First-principles data

| Crystal | Case | Functional | Remark | In 1s binding energy shift in the initial-state approximation, relative to the In mean in the pristine film [eV] | Initial-state chemical shift of the In 1s XPS binding energy from the same atom's defect-free value [eV] |
|---|---|---|---|---|---|
| a-InGaZnO (In:Ga:Zn = 4:1:1) | In atom (bonded to 6 O; 3.68 Å from the defect) at an O vacancy with one H 2.9 Å away (charge -1; as H on metal; the missing O was bonded to 3 In and 1 Zn; the metals nearest to the vacant site are In at 1.9 Å, In at 2.1 Å, Zn at 2.2 Å, In at 2.2 Å and In at 3.6 Å) | DFT (r2SCAN) | not checked against measurements; a learned potential made the glass; it may ionize in a larger cell; metals trap two of the electrons, and in HSE06 such forms are almost never as stable as charge +1; without the cell's charged background, about 0.2 eV higher per unit of positive charge; with the core hole its sign may differ | -0.10 | 0.04 |
| a-InGaZnO (In:Ga:Zn = 5:1:6) | In atom (bonded to 5 O; 3.15 Å from the defect) at interstitial H (charge +1; as a hydroxyl; nearest metals In at 2.6 Å, In at 2.7 Å, In at 2.7 Å, Zn at 2.9 Å and Ga at 2.9 Å) | DFT (r2SCAN) | not checked against measurements; a learned potential made the glass; includes a lasting rearrangement of the glass; without the cell's charged background, about 0.2 eV higher per unit of positive charge; with the core hole its sign may differ | -0.07 | -0.18 |
| a-InGaZnO (In:Ga:Zn = 1:3:2) | In atom (bonded to 5 O; to 6 O without the defect; 2.49 Å from the defect) at an O vacancy (charge 0; the missing O was bonded to 1 In and 2 Ga; nearest metals Ga at 1.6 Å, Ga at 1.8 Å, In at 2.5 Å, Ga at 3.0 Å and Zn at 3.2 Å) | DFT (r2SCAN) | not checked against measurements; a learned potential made the glass; with the core hole its sign may differ | 0.51 | 0.47 |
| non-crystalline In-Ga oxide of metal composition In:Ga = 1:1 | In atom (bonded to 6 O and 1 H; to 5 O without the defect; 2.15 Å from the defect) at interstitial H (charge -1; as H on metal; nearest metals In at 1.8 Å, In at 2.1 Å, Ga at 2.7 Å, In at 3.2 Å and Ga at 3.4 Å) | DFT (r2SCAN) | not checked against measurements; a learned potential made the glass; usually not the lowest form at this charge; includes a lasting rearrangement of the glass; without the cell's charged background, about 0.2 eV higher per unit of positive charge; with the core hole its sign may differ | 0.11 | -0.09 |
| non-crystalline In-Zn oxide of metal composition In:Zn = 2:1 | In atom (bonded to 6 O; 3.80 Å from the defect) at an O vacancy holding two H (charge +2; as one H on metal and a hydroxyl; the missing O was bonded to 4 In; nearest metals In at 1.9 Å, In at 2.0 Å, In at 2.4 Å, In at 2.6 Å and In at 3.3 Å) | DFT (r2SCAN) | not checked against measurements; a learned potential made the glass; includes a lasting rearrangement of the glass; without the cell's charged background, about 0.2 eV higher per unit of positive charge; with the core hole its sign may differ | 0.03 | 0.01 |
| amorphous In-Ga-Zn oxide (In:Ga:Zn = 10:1:1) | In atom (bonded to 5 O; 2.83 Å from the defect) at interstitial H (charge -1; as a hydroxyl; nearest metals In at 2.7 Å, In at 2.8 Å, In at 2.8 Å, In at 3.0 Å and In at 3.0 Å) | DFT (r2SCAN) | not checked against measurements; a learned potential made the glass; metals trap two of the electrons, and in HSE06 such forms are almost never as stable as charge +1; includes a lasting rearrangement of the glass; without the cell's charged background, about 0.2 eV higher per unit of positive charge; with the core hole its sign may differ | -0.45 | -0.05 |
| In2O3 in the amorphous state | In atom (bonded to 5 O; to 6 O without the defect; 2.87 Å from the defect) at an O vacancy holding two H (charge 0; as two H on metals; the missing O was bonded to 4 In; nearest metals In at 2.1 Å, In at 2.2 Å, In at 2.4 Å, In at 2.9 Å and In at 3.9 Å) | DFT (r2SCAN) | not checked against measurements; a learned potential made the glass; with the core hole its sign may differ | -0.07 | -0.04 |
| a-InGaZnO (In:Ga:Zn = 3:1:1) | In atom (bonded to 6 O; 4.00 Å from the defect) at an O vacancy holding one H (charge -1; as H on metal; the missing O was bonded to 2 In, 1 Ga and 1 Zn; nearest metals Zn at 2.0 Å, Ga at 2.1 Å, In at 2.3 Å, In at 2.5 Å and In at 3.2 Å) | DFT (r2SCAN) | not checked against measurements; a learned potential made the glass; it may ionize in a larger cell; metals trap two of the electrons, and in HSE06 such forms are almost never as stable as charge +1; without the cell's charged background, about 0.2 eV higher per unit of positive charge; with the core hole its sign may differ | 0.05 | -0.09 |
| a-InGaZnO (In:Ga:Zn = 1:4:1) | In atom (bonded to 5 O; to 6 O without the defect; 2.68 Å from the defect) at interstitial H (charge -1; as H on metal; nearest metals In at 1.7 Å, Ga at 2.6 Å, In at 2.7 Å, Ga at 2.8 Å and Zn at 2.8 Å) | DFT (r2SCAN) | not checked against measurements; a learned potential made the glass; usually not the lowest form at this charge; without the cell's charged background, about 0.2 eV higher per unit of positive charge; with the core hole its sign may differ | 0.15 | -0.24 |
| a-InGaZnO (In:Ga:Zn = 2:1:1) | In atom (neighbours O at 2.07, 2.09, 2.15, 2.17 and 2.24 Å; nearest metal Ga at 3.14 Å; 3.64 Å from the defect) at an O vacancy (charge +2; the missing O was bonded to 2 Ga and 1 Zn; nearest metals Ga at 1.8 Å, Zn at 1.9 Å, Ga at 2.7 Å, Ga at 2.7 Å and Ga at 3.4 Å) | DFT (r2SCAN) | not checked against measurements; a learned potential made the glass; without the cell's charged background, about 0.2 eV higher per unit of positive charge; with the core hole its sign may differ | 0.22 | 0.51 |
| non-crystalline In-Zn oxide of metal composition In:Zn = 1:2 | In atom (bonded to 5 O; 3.69 Å from the defect) at an O vacancy (charge +2; the missing O was bonded to 3 Zn; nearest metals Zn at 2.1 Å, Zn at 2.2 Å, Zn at 2.8 Å, Zn at 2.8 Å and Zn at 3.2 Å) | DFT (r2SCAN) | not checked against measurements; a learned potential made the glass; without the cell's charged background, about 0.2 eV higher per unit of positive charge; with the core hole its sign may differ | -0.32 | -0.25 |
| a-InGaZnO (In:Ga:Zn = 4:2:3) | In atom (bonded to 6 O; 3.97 Å from the defect) at an O vacancy holding one H (charge -1; as H on metal; the missing O was bonded to 3 In and 1 Zn; nearest metals In at 2.0 Å, In at 2.0 Å, Zn at 2.3 Å, In at 2.7 Å and Zn at 3.2 Å) | DFT (r2SCAN) | not checked against measurements; a learned potential made the glass; it may ionize in a larger cell; metals trap two of the electrons, and in HSE06 such forms are almost never as stable as charge +1; without the cell's charged background, about 0.2 eV higher per unit of positive charge; with the core hole its sign may differ | -0.34 | -0.08 |